Within PET-OMat-S (machine-learned potential), a neutral Y vacancy in YRuIn3 (Pm-3m) (30-atom cell, from the pure elements) is found to have a formation energy of 1.6 eV.

A neutral V_As center (site 2 of 7) in monoclinic Al₅In₃PAs₇ (Pm) (32-atom cell, from the pure elements) was studied in r2SCAN meta-GGA, where its formation energy equals 3.6 eV.